DFT results

When an O atom (bonded to 1 In, 1 Ga and 2 Zn; to 1 In and 2 Zn without the defect; 3.94 Å from the defect) at interstitial H (charge -1; as a hydroxyl; nearest metals Ga at 2.5 Å, Ga at 2.5 Å, Ga at 2.8 Å, Ga at 2.9 Å and In at 3.0 Å) in amorphous-phase InGaZnO4 is calculated with HSE06 on r²SCAN geometries (remark: such values missed their lab check; a learned potential made the glass; metals trap two of the electrons, and in HSE06 such forms are almost never as stable as charge +1; includes a lasting rearrangement of the glass), the ¹⁷O C_Q is -3.86 MHz.